{"compound": "near-interface C interstitial in the nitrided SiO2/4H-SiC(11-20) stack", "system": "0.1 Å into the amorphous SiO2 from interface 2, bonded to 1 H + 1 N + 1 Si at charge +2, bonded to 1 O + 2 Si at charge -2", "method": "HISS", "remark": "one site in one model; one charge is only metastable; includes a wider rearrangement of the stack; its rebonding leaves an atom further out short of a bond; the defect moves or rebonds away from this site; the same calculation in HSE06 missed its lab check", "transition level above valence band of 4H-SiC (0/-1) [eV]": 4.34}